Crystal & Symmetry & System & Theory & Remark & Result \\
\hline
SnO & Pmn2$_1$ & -3% biaxial (010) strain at constant perpendicular cell length & rVV10 & - & hole conductivity effective mass (directional harmonic mean) 0.962 m0; strain energy per atom 9.988 meV/atom; average in-plane normal stress (+ tensile, − compressive) -2.713 GPa \\
BaMnO$_2$ & R$\bar{3}$m & - & PET-OMat-S (machine-learned potential) & without LO-TO splitting & highest Γ-point phonon frequency 415 1/cm \\